- AlScN₂ (C2/m, #12), +1.5% biaxial strain in the (100) plane: LDA computed band gap 0.69 eV
- Ag₄TeS₇ (P1, #1): HSE06 computed band gap 2.35 eV
- palmierite-type Ba₃Nb₂O₈ (R3̄m, #166): HISS computed band gap 6.91 eV
- InGa3Al2P6 (Cm): HSE06 computed band gap 2.15 eV